First-principles data

With r²SCAN+rVV10, we obtain for Ce<sub>2</sub>GeCl<sub>2</sub> [P-3m1, No. 164] a density of 4.90 g/cm³.
With r²SCAN+U, we obtain for VO<sub>2</sub> [Imm2, No. 44] a mean Bader basin volume (V) of 7.1 Å³ and a mean Bader basin volume (O) of 13.0 Å³.
With r²SCAN+rVV10, we obtain for C4H6N4O [P21/c] a field gradient Vzz (O) of -12.4 ×10²¹ V/m², a field gradient's asymmetry (O) of 0.85, a quadrupole coupling size (O) of 7.65 MHz and a highest NQR line (O) of 2.07 MHz.
Calculations on AgPdPtF6 [P42nm] with r2SCAN yield a gap slope with pressure of -7.3 meV/GPa, a computed gap slope with log volume of 0.34 eV, a computed least direct gap slope with log volume of 0.29 eV, a log moment slope with log volume of -4.43 and a hydrostatic bulk modulus of 47.1 GPa.